Task: estimate the r²SCAN result for a (110) film of TiCoNiCu (about 8 Å thick).
Answer: average DOS within approximately ±0.2 eV of the Fermi level 0.607 states/eV per atom, spin polarization near EF -33.53 % and largest atomic spin magnetic moment 1.254 μ_B

Q: What does r²SCAN+D3(BJ) give for In2Ga2TeSe2S (#6)?
A: The reciprocal of the direction-averaged inverse hole effective mass is 0.297 m0, the Voigt–Reuss–Hill shear modulus is 16.37 GPa, the Hill Young's modulus EH is 40.68 GPa, the formation energy referenced to the Pm phases of In4TeSe2S and Ga4TeSe2S is 22.87 meV/atom and the Poisson's ratio (Voigt–Reuss–Hill average) is 0.242.

Task: estimate the PET-OMAD-S (machine-learned potential) result for BaNb6ZnO9 (#8) (dopants on nearby sites).
Answer: energy of the pair relative to the two isolated defects -0.004 eV

Q: What does GGA-PBEsol give for a slab model of the (0001) surface of TaRu3 (approximately 9 Å thick, with Co on the outermost Ru sites)?
A: The mean distance to the closest neighbouring atom is 2.511 Å, the z_max − z_min of the atomic positions is 6.244 Å and the dNN between a substituted site and the rest of the film is 2.507 Å.

Q: What does r²SCAN give for a neutral S interstitial in NaAuS2O8 (P21/c) (48-atom cell, from the pure elements)?
A: The E_form is 1.83 eV.

Q: What does r²SCAN give for a neutral Sc antisite on the Sn site (ScSn) in Sc3SnN2 (#194) (36-atom host supercell, chemical potentials taken from the elemental phases)?
A: The E_form is 1.81 eV.

Q: What does GGA-PBEsol give for Mn-site Ni (NiMn) in YMnB4 (#55) (1/8 substitution)?
A: The average DOS within approximately ±0.4 eV of the Fermi level is 0.350 states/eV per atom, the spin polarization near EF is -5.04 %, the total magnetic moment per cell is 6.894 μ_B and the largest atomic spin magnetic moment is 1.444 μ_B.

Task: estimate the r²SCAN result for PdAu4SnAs2 (Immm) (remark: doubtful: the cell and its end members may not have kept one structure).
Answer: formation energy referenced to the Immm phases of Au5SnAs2 and Pd5SnAs2 -3.971 meV/atom

Q: What does DFT-LDA give for the (111) surface of Rb2ReI6 (Fm-3m) (6.5 Å film) (remark: not the ground state; doubtful: it includes the strain energy of another functional's geometry)?
A: The specific surface energy is 0.09 J/m².

Task: estimate the r²SCAN+rVV10 result for Ir-site Ni (NiIr) in ZrIrP (#157) (1/9 substitution) (remark: doubtful: it includes the strain energy of another functional's geometry).
Answer: ΔE_sub 0.06 eV

Q: What does GGA-PBEsol give for In-site Ge (GeIn) in AgIn2SbTe2 (#8) (1/12 substitution)?
A: The ΔE_sub is 1.03 eV.

Q: What does optB88-vdW give for a neutral Ta vacancy (VTa) (next to 6 Ru and 8 Ta) in Ta2Ru (#63) (supercell size: 36 atoms, chemical potential limit: Ru-rich) (remark: doubtful: it includes the strain energy of another functional's geometry)?
A: The E_form is 1.25 eV.

Q: What does HSE give for a neutral Ge vacancy (VGe) in Sc3Ir3Ge2Si (#157) (27-atom host supercell, chemical potentials taken from the elemental phases) (remark: doubtful: it includes the strain energy of another functional's geometry)?
A: The E_form is 3.71 eV.

Task: estimate the r²SCAN result for the (110) face of MnFe4Al3 (#123) (7.9 Å slab) (remark: doubtful).
Answer: specific surface energy 1.36 J/m²

Q: What does vdW-DF3-opt1 give for Cd6MgZnS6Se2 (#42)?
A: The computed band gap is 0.93 eV.

Task: estimate the r²SCAN result for SrAu2Ga2Sn (P-3m1).
Answer: heat of formation -0.43 eV atom⁻¹

Q: What does r²SCAN give for the (110) face of Ti2WNi (#123) (4.4 Å slab)?
A: The computed band gap is 0.00 eV.

Q: What does r²SCAN give for a neutral Fe antisite on the Pd site (FePd) (site 1 of 4) in Mg2FePd9 (#123) (48-site supercell)?
A: The average DOS within approximately ±0.4 eV of the Fermi level is 0.737 states/eV per atom, the spin polarization near EF is -19.35 %, the total magnetic moment per cell is 21.83 μ_B and the largest atomic spin magnetic moment is 3.513 μ_B.

Task: estimate the PET-OMat-S (machine-learned potential) result for the (10-11) face of Mn3Ge2 (#166) (4.2 Å slab).
Answer: specific surface energy 1.40 J/m²

Task: estimate the r²SCAN result for a neutral Al vacancy (VAl) (site 2 of 6) in YInAl6N8 (#6) (32-atom host supercell, chemical potentials taken from the elemental phases).
Answer: E_form 8.43 eV

Task: estimate the GGA-PBEsol result for RbK2Nb3O9 (#156) (remark: doubtful).
Answer: reciprocal of the direction-averaged inverse hole effective mass 1.670 m0

Task: estimate the GGA-PBEsol result for HfSnS4 (Imma).
Answer: V/N 22.8 Å3/atom

Task: estimate the GAM result for Ga-site Zn (ZnGa) in Sc2Ni4GaGe3 (#115) (1/4 substitution) (remark: doubtful: it includes the strain energy of another functional's geometry).
Answer: ΔE_sub 0.76 eV

Q: What does GGA-PBEsol give for Li2TlAsSeS3 (#8)?
A: The ρ is 4.364 g cm⁻³, the mean distance to the closest neighbouring atom is 2.396 Å, the a is 8.015 Å, the unit-cell parameter b is 9.341 Å, the length of lattice vector c is 6.164 Å and the ∠(a, c) of the conventional cell is 129.4 deg.